one-shot HSE06 on r²SCAN+rVV10 orbitals and geometries predicts that a slab model of the monoclinic ZrO2 (001) surface (P21/c, free-standing, 6 cation layers) (p(2×1), clean surfaces, 1 Hf on Zr sites per 54 Å², dopants in the top cation layer) (remark: the same calculation in r2SCAN+rVV10 missed its lab check) has a segregation energy from the film's middle (negative if favorable) of 0.043 eV per Hf.